DFT results

Compound; Space group; Theory; Result
CH4N2S; Pmc21; r2SCAN+D3(BJ)-ATM+SOC; directionally averaged hole effective mass (harmonic mean) 1.609 m0
NiRhCu6; P4/mmm; r²SCAN; enthalpy of formation 0.04 eV per atom